DFT results

At the DFT-HSE06 level, V_O + F near the interface of a-HfO$_2$ on a-Al$_2$O$_3$ (5.5 Å deep in a-HfO$_2$, measured from interface 1) (remark: one site in one model; a lower structure may be missing; includes a wider rearrangement of the stack; not checked against measurements) shows an energy to release F to an interstitial site 5.2 Å into amorphous HfO$_2$, Fermi level at the VBM of amorphous HfO$_2$ of 1.07 eV and a binding energy of F relative to interstitial F at 5.2 Å into the amorphous HfO$_2$, positive for bound, E$_F$ at the a-HfO$_2$ midgap of 1.07 eV.